DFT results

crystal, system, method, remark, result
Mg at the Σ9 (221)[1-10] symmetric tilt grain boundary in fcc Ir, 1.13 solute atoms per nm², r²SCAN, this method missed its lab check, energy change on moving the solute from its most stable bulk Ir site to the most stable segregation site (negative if bound) -0.24 eV
in-plane Cl diffusion along the coincidence interface between Ir(111) and Si-terminated 3C-SiC(111), "near-coincidence 4:3 cell, rotated through 30°, SiC layer under 1.9% and 1.9% in-plane strain", RPBE, the same calculation in r2SCAN missed its lab check; an idealized interface, "segregation energy, E_seg, with respect to the most stable bulk site in Ir (negative for attraction) -2.25 eV"